The (110) surface of orthorhombic tridymite (SiO2) (space group C2221) (13.1 Å film) was studied in DFT (PBE), where its surface energy γ equals 1.72 J/m². When SiO2 (amorphous) is measured, the mean surface energy is 0.259 J/m² (296 K, surface enthalpy, dried precipitated silica gel, heat of solution calorimetry). Within DFT (PBEsol), a (10-10) surface slab of ZnSe (thickness ≈ 14 Å, Te substituted for the outermost Se) is found to have an electron affinity of 3.88 eV. Within rVV10, the point defect O<sub>i</sub><sup>0</sup> in rhombohedral BN (N-rich environment, 50 atoms per supercell) is found to have a ΔE<sub>f</sub> of 1.57 eV. The point defect Au<sub>Mg</sub> in AlInMgO<sub>4</sub> (space group R3m, no. 160) (1-in-4 replacement) was studied in DFT (PBE), where its net μ<sub>spin</sub> per cell equals 1 μ_B and its largest single-site spin moment (m<sub>max</sub>) equals 0.465 μ_B.